First-principles data

| crystal | case | method | volume per cation site (at the transition state) [Å³] | c/a ratio (at the transition state) | theoretical band gap (at the transition state) [eV] |
|---|---|---|---|---|---|
| layer-ordered wurtzite GaN with Sc on 16.7% of cation sites, all in every second (0001) cation layer | Ga₄₀Sc₈N₄₈ cell at zero stress, most favorable ferroelectric switching path found without constraints in 48 formula units | r2SCAN+rVV10 | 24.13 | 1.631 | 2.33 |